{"compound": "Ta₂MoH₂", "space_group": "C2, monoclinic", "method": "DFT (PBEsol)", "density [g/cm3]": 13.70, "DOS at the Fermi level [per eV per atom]": 0.32}
{"compound": "Hg₆(AsO₄)(BO₃)", "space_group": "R3, rhombohedral", "method": "r2SCAN meta-GGA", "density [g/cm3]": 8.70, "E_coh [eV/atom]": 3.03}
{"compound": "BiThTe", "space_group": "P4/nmm, tetragonal", "method": "r2SCAN meta-GGA", "density [g/cm3]": 9.97, "formation energy with respect to competing phases [meV atom⁻¹]": -28, "E_coh [eV/atom]": 4.57, "DOS at the Fermi level [per eV per atom]": 0.42}
{"compound": "RbBiF₆", "space_group": "P4₂/m, tetragonal", "method": "r2SCAN meta-GGA", "density [g/cm3]": 4.50, "formation energy with respect to competing phases [meV atom⁻¹]": 14, "E_coh [eV/atom]": 3.42}